Calculated properties

When Al2TeO6 (space group Pnma) is calculated with r²SCAN, the calculated minimum direct band gap is 3.58 eV.